Calculated properties

[r2SCAN+rVV10] short-circuited Pt(111)/wurtzite Zn0.67Mg0.33O(0001)/Pt(111) capacitor, 8 cation planes thick, ordered alloy with zigzag chains of the rarer cation, fcc Pt strained to fit the film, abrupt single-domain model, at the interface that the polarization points toward (remark: not checked against measurements): interplanar distance from the film's interfacial cation layer to the nearest electrode plane = 2.40 Å, interface-plane rumpling on the electrode side = 0.05 Å, Bader charge summed over the near half of the electrode, per interface area = -3.21 e/nm², mean Bader charge q_Bader of the film's outermost O = -1.38 e, maximum height of the film's O atoms above its outermost cation plane = -0.67 Å
[r2SCAN+rVV10] orthorhombic (Pca2_1) Hf0.5Zr0.5O2(001) ferroelectric capacitor with Ta-terminated TaN(111) electrodes at zero bias, 4 cation planes thick, ordered alloy, rock-salt TaN strained to fit the film, abrupt single-domain model, polarization counted from cubic fluorite, at the interface that the polarization points toward (remark: not checked against measurements; an electrode reconstructed): interplanar distance from the film's interfacial cation layer to the nearest electrode plane = 2.52 Å, interface-plane rumpling on the electrode side = 0.41 Å, Bader charge summed over the near half of the electrode, per interface area = 1.30 e/nm², mean Bader charge q_Bader of the film's outermost O = -1.32 e, maximum height of the film's O atoms above its outermost cation plane = 0.98 Å
[r2SCAN+rVV10] tetragonal (P4mm) BaTiO3(001) sandwiched between SrO-terminated SrRuO3(001) electrodes under short-circuit conditions, 9 cation planes thick, ending in TiO2, cubic perovskite SrRuO3 strained to fit the film, abrupt single-domain model, polarity named as it started, at the interface that the polarization points toward (remark: not checked against measurements; the film lost most of its polarization as it relaxed): interplanar distance from the film's interfacial cation layer to the nearest electrode plane = 1.90 Å, interface-plane rumpling on the electrode side = 0.01 Å, Bader charge summed over the near half of the electrode, per interface area = 1.23 e/nm², mean Bader charge q_Bader of the film's outermost O = -1.31 e, maximum height of the film's O atoms above its outermost cation plane = 0.02 Å
[r2SCAN+rVV10] shorted BaTiO3-based FeCAP (P4mm phase, (001) orientation) with Fe(001) electrodes, 17 cation planes thick, ending in TiO2, bcc Fe strained to fit the film, abrupt single-domain model, at the interface that the polarization points toward (remark: not checked against measurements): interplanar distance from the film's interfacial cation layer to the nearest electrode plane = 1.87 Å, interface-plane rumpling on the electrode side = 0.00 Å, Bader charge summed over the near half of the electrode, per interface area = 2.19 e/nm², mean magnetic moment in the electrode's first plane = 2.88 μB, mean Bader charge q_Bader of the film's outermost O = -1.26 e, maximum height of the film's O atoms above its outermost cation plane = -0.05 Å
[r2SCAN+rVV10] metal–ferroelectric–metal stack (P4mm KNbO3 (001) film, IrAl (001) electrodes with Ir termination, short-circuited), 17 cation planes thick, ending in KO, CsCl-type IrAl strained to fit the film, abrupt single-domain model, at the interface that the polarization points toward (remark: not checked against measurements; the electrode is strained by up to 6.1%): interplanar distance from the film's interfacial cation layer to the nearest electrode plane = 2.56 Å, interface-plane rumpling on the electrode side = 0.22 Å, Bader charge summed over the near half of the electrode, per interface area = 0.77 e/nm², mean Bader charge q_Bader of the film's outermost O = -1.12 e, maximum height of the film's O atoms above its outermost cation plane = 0.30 Å
[r2SCAN+rVV10] a shorted capacitor of tetragonal (P4mm) BaTiO3 (001) between Pt(001) electrodes, 25 cation planes thick, ending in TiO2, fcc Pt strained to fit the film, abrupt single-domain model, at the interface that the polarization points away from (remark: not checked against measurements): interplanar distance from the film's interfacial cation layer to the nearest electrode plane = 2.14 Å, interface-plane rumpling on the electrode side = 0.00 Å, Bader charge summed over the near half of the electrode, per interface area = 0.39 e/nm², mean Bader charge q_Bader of the film's outermost O = -1.14 e, maximum height of the film's O atoms above its outermost cation plane = 0.03 Å
[r2SCAN+rVV10] shorted capacitor of wurtzite Al0.67Sc0.33N (0001) on Pt(111) and under Ti-ended TiN(111), 8 cation planes thick, ordered alloy with zigzag chains of the rarer cation, fcc Pt and rock-salt TiN strained to fit the film, abrupt single-domain model, polarized away from the top interface, at the interface that the polarization points away from (remark: not checked against measurements; the top electrode is strained by up to 5.6%): interplanar distance from the film's interfacial cation layer to the nearest electrode plane = 2.47 Å, interface-plane rumpling on the electrode side = 0.08 Å, Bader charge summed over the near half of the electrode, per interface area = 6.05 e/nm², mean Bader charge q_Bader of the film's outermost N = -2.18 e, maximum height of the film's N atoms above its outermost cation plane = 0.86 Å
[r2SCAN+rVV10] polar Pca2_1 Hf0.5Zr0.5O2(001) slab between two CoSi2(110) electrodes held at the same potential, 8 cation planes thick, ordered alloy, fluorite-type CoSi2 strained to fit the film, abrupt single-domain model, polarization counted from cubic fluorite, at the interface that the polarization points toward (remark: not checked against measurements; the film reconstructed here): interplanar distance from the film's interfacial cation layer to the nearest electrode plane = 2.42 Å, interface-plane rumpling on the electrode side = 0.33 Å, Bader charge summed over the near half of the electrode, per interface area = 0.14 e/nm², mean Bader charge q_Bader of the film's outermost O = -1.42 e, maximum height of the film's O atoms above its outermost cation plane = 1.09 Å
[r2SCAN+rVV10] orthorhombic (Pca2_1) HfO2(001) ferroelectric capacitor with V-terminated VN(111) electrodes at zero bias, 8 cation planes thick, rock-salt VN strained to fit the film, abrupt single-domain model, polarization counted from cubic fluorite, at the interface that the polarization points away from (remark: not checked against measurements): interplanar distance from the film's interfacial cation layer to the nearest electrode plane = 2.77 Å, interface-plane rumpling on the electrode side = 0.27 Å, Bader charge summed over the near half of the electrode, per interface area = 4.69 e/nm², mean Bader charge q_Bader of the film's outermost O = -1.34 e, maximum height of the film's O atoms above its outermost cation plane = 1.72 Å
[r2SCAN+rVV10] short-circuited W(110)/Pca2_1-Hf0.5Zr0.5O2(001)/W(110) heterostructure, 8 cation planes thick, ordered alloy, bcc W strained to fit the film, abrupt single-domain model, polarization counted from cubic fluorite, with W in place of all the outermost cations and 1 O added for each outermost cation at its top interface, polarized toward the top interface, at the interface that the polarization points away from (remark: not checked against measurements): interplanar distance from the film's interfacial cation layer to the nearest electrode plane = 2.79 Å, interface-plane rumpling on the electrode side = 0.23 Å, Bader charge summed over the near half of the electrode, per interface area = 3.21 e/nm², mean Bader charge q_Bader of the film's outermost O = -1.26 e, maximum height of the film's O atoms above its outermost cation plane = 1.47 Å
[r2SCAN+rVV10] Pca21 ZrO2(001) capacitor with NiO2-terminated LaNiO3(001) electrodes under short-circuit boundary conditions, 8 cation planes thick, cubic perovskite LaNiO3 strained to fit the film, abrupt single-domain model, polarization counted from cubic fluorite, at the interface that the polarization points toward (remark: not checked against measurements; the electrode is strained by up to 5.7%; an electrode reconstructed): interplanar distance from the film's interfacial cation layer to the nearest electrode plane = 1.84 Å, interface-plane rumpling on the electrode side = 0.67 Å, Bader charge summed over the near half of the electrode, per interface area = -3.82 e/nm², mean Bader charge q_Bader of the film's outermost O = -1.16 e, maximum height of the film's O atoms above its outermost cation plane = 0.13 Å
[r2SCAN+rVV10] a shorted capacitor of polar (Pca21) Hf0.5Zr0.5O2 (111) between Ni(111) electrodes, 6 cation planes thick, ordered alloy, fcc Ni strained to fit the film, abrupt single-domain model, polarization counted from cubic fluorite, at the interface that the polarization points away from (remark: not checked against measurements): interplanar distance from the film's interfacial cation layer to the nearest electrode plane = 2.71 Å, interface-plane rumpling on the electrode side = 0.38 Å, Bader charge summed over the near half of the electrode, per interface area = 1.41 e/nm², mean magnetic moment in the electrode's first plane = 0.75 μB, mean Bader charge q_Bader of the film's outermost O = -1.26 e, maximum height of the film's O atoms above its outermost cation plane = 1.26 Å
[r2SCAN+rVV10] short-circuited Ru(0001)/Pca2_1-Hf0.5Zr0.5O2(111)/Ru(0001) heterostructure, 6 cation planes thick, ordered alloy, hcp Ru strained to fit the film, abrupt single-domain model, polarization counted from cubic fluorite, with 1/2 O removed and 1/2 F added for each outermost cation at its top interface, polarized away from the top interface, at the interface that the polarization points toward (remark: not checked against measurements): interplanar distance from the film's interfacial cation layer to the nearest electrode plane = 2.79 Å, interface-plane rumpling on the electrode side = 0.16 Å, Bader charge summed over the near half of the electrode, per interface area = -0.81 e/nm², mean Bader charge q_Bader of the film's outermost O = -1.27 e, maximum height of the film's O atoms above its outermost cation plane = 0.79 Å
[r2SCAN+rVV10] short-circuited Pt(111)/wurtzite Al0.67Sc0.33N(0001)/Pt(111) capacitor, 8 cation planes thick, ordered alloy with zigzag chains of the rarer cation, fcc Pt strained to fit the film, single domain, with 1 N added for each outermost cation at its top interface, polarized away from the top interface, at the interface that the polarization points toward (remark: not checked against measurements; an interface reacted): interplanar distance from the film's interfacial cation layer to the nearest electrode plane = 2.41 Å, interface-plane rumpling on the electrode side = 0.13 Å, Bader charge summed over the near half of the electrode, per interface area = -5.17 e/nm², mean Bader charge q_Bader of the film's outermost N = -2.18 e, maximum height of the film's N atoms above its outermost cation plane = -0.43 Å
[r2SCAN+rVV10] wurtzite-type Al0.75Sc0.25N(0001) capacitor with Ta-terminated TaC(111) electrodes at zero bias, 8 cation planes thick, ordered alloy with zigzag chains of the rarer cation, rock-salt TaC strained to fit the film, abrupt single-domain model, at the interface that the polarization points toward (remark: not checked against measurements): interplanar distance from the film's interfacial cation layer to the nearest electrode plane = 2.33 Å, interface-plane rumpling on the electrode side = 0.07 Å, Bader charge summed over the near half of the electrode, per interface area = 0.99 e/nm², mean Bader charge q_Bader of the film's outermost N = -2.26 e, maximum height of the film's N atoms above its outermost cation plane = -0.33 Å
[r2SCAN+rVV10] a shorted capacitor of wurtzite Al0.67Sc0.33N (0001) between C-ended TaC(111) electrodes, 8 cation planes thick, ordered alloy with zigzag chains of the rarer cation, rock-salt TaC strained to fit the film, abrupt single-domain model, at the interface that the polarization points toward (remark: not checked against measurements): interplanar distance from the film's interfacial cation layer to the nearest electrode plane = 2.10 Å, interface-plane rumpling on the electrode side = 0.04 Å, Bader charge summed over the near half of the electrode, per interface area = -5.57 e/nm², mean Bader charge q_Bader of the film's outermost N = -2.21 e, maximum height of the film's N atoms above its outermost cation plane = -0.52 Å
[r2SCAN+rVV10] metal–ferroelectric–metal stack (P4mm KNbO3 (001) film, TiC (001) electrodes, short-circuited), 17 cation planes thick, ending in NbO2, rock-salt TiC strained to fit the film, abrupt single-domain model, at the interface that the polarization points away from (remark: not checked against measurements; the electrode is strained by up to 8.1%): interplanar distance from the film's interfacial cation layer to the nearest electrode plane = 2.35 Å, interface-plane rumpling on the electrode side = 0.24 Å, Bader charge summed over the near half of the electrode, per interface area = 0.89 e/nm², mean Bader charge q_Bader of the film's outermost O = -1.25 e, maximum height of the film's O atoms above its outermost cation plane = 0.16 Å
[r2SCAN+rVV10] metal–ferroelectric–metal stack (P4mm BaTiO3 (001) film, TiC (001) electrodes, short-circuited), 16 cation planes thick, ending in TiO2 below and BaO above, rock-salt TiC strained to fit the film, abrupt single-domain model, polarized away from the top interface, at the interface that the polarization points toward (remark: not checked against measurements; the electrode is strained by up to 8.2%): interplanar distance from the film's interfacial cation layer to the nearest electrode plane = 2.14 Å, interface-plane rumpling on the electrode side = 0.23 Å, Bader charge summed over the near half of the electrode, per interface area = 0.38 e/nm², mean Bader charge q_Bader of the film's outermost O = -1.28 e, maximum height of the film's O atoms above its outermost cation plane = -0.01 Å
[r2SCAN+rVV10] short-circuited Mo(110)/Pca2_1-Hf0.5Zr0.5O2(001)/Mo(110) heterostructure, 8 cation planes thick, ordered alloy, bcc Mo strained to fit the film, abrupt single-domain model, polarization counted from cubic fluorite, with Ta in place of all the outermost cations and 1/2 O added for each outermost cation at its top interface, polarized toward the top interface, at the interface that the polarization points away from (remark: not checked against measurements): interplanar distance from the film's interfacial cation layer to the nearest electrode plane = 2.78 Å, interface-plane rumpling on the electrode side = 0.27 Å, Bader charge summed over the near half of the electrode, per interface area = 3.02 e/nm², mean Bader charge q_Bader of the film's outermost O = -1.25 e, maximum height of the film's O atoms above its outermost cation plane = 1.48 Å
[r2SCAN+rVV10] tetragonal (P4mm) BaTiO3(001) sandwiched between SrO-terminated SrIrO3(001) electrodes under short-circuit conditions, 17 cation planes thick, ending in TiO2, cubic perovskite SrIrO3 strained to fit the film, abrupt single-domain model, at the interface that the polarization points toward (remark: not checked against measurements): interplanar distance from the film's interfacial cation layer to the nearest electrode plane = 1.87 Å, interface-plane rumpling on the electrode side = 0.08 Å, Bader charge summed over the near half of the electrode, per interface area = 1.15 e/nm², mean Bader charge q_Bader of the film's outermost O = -1.31 e, maximum height of the film's O atoms above its outermost cation plane = -0.08 Å
[r2SCAN+rVV10] shorted PbTiO3-based FeCAP (P4mm phase, (001) orientation) with Pt(001) electrodes, 17 cation planes thick, ending in PbO, at -1% biaxial strain, fcc Pt strained to fit the film, abrupt single-domain model, at the interface that the polarization points toward (remark: not checked against measurements): interplanar distance from the film's interfacial cation layer to the nearest electrode plane = 2.69 Å, interface-plane rumpling on the electrode side = 0.09 Å, Bader charge summed over the near half of the electrode, per interface area = -2.27 e/nm², mean Bader charge q_Bader of the film's outermost O = -1.16 e, maximum height of the film's O atoms above its outermost cation plane = -0.55 Å
[r2SCAN+rVV10] shorted BaTiO3-based FeCAP (P4mm phase, (001) orientation) with Pd(001) electrodes, 16 cation planes thick, ending in TiO2 below and BaO above, fcc Pd strained to fit the film, abrupt single-domain model, polarized toward the top interface, at the interface that the polarization points away from (remark: not checked against measurements): interplanar distance from the film's interfacial cation layer to the nearest electrode plane = 2.22 Å, interface-plane rumpling on the electrode side = 0.00 Å, Bader charge summed over the near half of the electrode, per interface area = 0.81 e/nm², mean Bader charge q_Bader of the film's outermost O = -1.17 e, maximum height of the film's O atoms above its outermost cation plane = 0.11 Å
[r2SCAN+rVV10] metal–ferroelectric–metal stack (P4mm KNbO3 (001) film, TiN (001) electrodes, short-circuited), 17 cation planes thick, ending in KO, rock-salt TiN strained to fit the film, abrupt single-domain model, polarity named as it started, at the interface that the polarization points toward (remark: not checked against measurements; the electrode is strained by up to 6.0%; the film lost most of its polarization as it relaxed): interplanar distance from the film's interfacial cation layer to the nearest electrode plane = 2.67 Å, interface-plane rumpling on the electrode side = 0.88 Å, Bader charge summed over the near half of the electrode, per interface area = 3.03 e/nm², mean Bader charge q_Bader of the film's outermost O = -1.21 e, maximum height of the film's O atoms above its outermost cation plane = 0.38 Å
[r2SCAN+rVV10] a shorted capacitor of wurtzite Al0.67Sc0.33N (0001) between W-ended WN(0001) electrodes, 8 cation planes thick, ordered alloy with zigzag chains of the rarer cation, NiAs-type WN strained to fit the film, abrupt single-domain model, at the interface that the polarization points away from (remark: not checked against measurements): interplanar distance from the film's interfacial cation layer to the nearest electrode plane = 2.47 Å, interface-plane rumpling on the electrode side = 0.07 Å, Bader charge summed over the near half of the electrode, per interface area = 3.58 e/nm², mean Bader charge q_Bader of the film's outermost N = -2.00 e, maximum height of the film's N atoms above its outermost cation plane = 0.88 Å